{"formula": "CdGeAsP", "sg": "#1", "xc": "PET-OMAD-S (machine-learned potential)", "CdGeP2–CdGeAs2 mixing energy (Cm endmembers as reference) [meV/atom]": 4.282}